K2SrBr3Cl (space group #5) was studied in G0W0 with the Bethe-Salpeter equation (from r2SCAN), where its energy of the lowest-lying direct excitonic state at the G₀W₀+BSE level equals 6.51 eV and its computed exciton binding energy Eb accounted for in the optical band gap equals 0.66 eV.